Simulation summary

SrHfPtAu<sub>2</sub> intermetallic (Pmmm) by r2SCAN -> energy of formation -0.74 eV/atom
platinum aluminum niobium oxide (PtAlNbO<sub>6</sub>) (Pnc2) by r2SCAN -> energy of formation -2.20 eV/atom
cobalt iron scandium oxide (CoFe<sub>2</sub>Sc<sub>2</sub>O<sub>7</sub>) (P6<sub>3</sub>mc) by r2SCAN+U -> energy of formation -2.53 eV/atom
Sc<sub>2</sub>W intermetallic (I4/mmm) by r2SCAN -> energy of formation 0.36 eV/atom
IrBeAl (I4mm) by r2SCAN -> energy of formation -0.70 eV/atom
Au2Ga3Al (P4/nmm) by r2SCAN -> energy of formation -0.29 eV/atom
Hf3MoN6 (P21/c) by r2SCAN -> energy of formation -1.28 eV/atom
RhTiS3 (P1) by r2SCAN+rVV10 -> energy of formation -1.13 eV/atom
copper beryllium oxide (Cu<sub>3</sub>BeO<sub>4</sub>) (P4<sub>2</sub>/mmc) by r2SCAN+U -> energy of formation -1.35 eV/atom
PbTiO2 (C2/m) by r2SCAN+U+rVV10 -> energy of formation -2.43 eV/atom
La<sub>2</sub>Zn<sub>2</sub>BN<sub>3</sub> (Imm2) by r2SCAN -> energy of formation -1.10 eV/atom
La<sub>4</sub>SbO<sub>4</sub>I (C2/m) by r2SCAN+D4 -> energy of formation -3.16 eV/atom